First-principles data

crystal, space group, method, calculated Eg (direct) [eV]
CsTlI₂, R3m, DD-r2SCANH, 4.825